DFT results

[r²SCAN] amorphous Si40N40O20, copper interstitial, averaged over sites, Fermi level at the valence band maximum, referenced to fcc Cu (remark: the same calculation in HSE06 failed its lab check in oxides; a learned potential made the glass): defect formation energy (q = +2) = 0.74 eV, defect formation energy (q = +1) = 0.52 eV, defect formation energy (q = 0) = 2.86 eV, defect formation energy (q = -1) = 4.95 eV